{"compound": "the reaction Si(CH3)(OCH(CH2N(CH3)2)(CH3))* → dmap* + SiCH3* on Cu(111)", "system": "dmap: 1-dimethylamino-2-propoxide", "method": "rev-vdW-DF2", "d(Si–O) at the transition state for the bond being cleaved [angstrom]": 2.68, "abs(ν_imag) at the TS, rigid slab [cm⁻¹]": 97, "net Bader charge of the adsorbate at the transition state [e]": -0.15, "ΔZPE‡ (forward) [eV]": -0.04}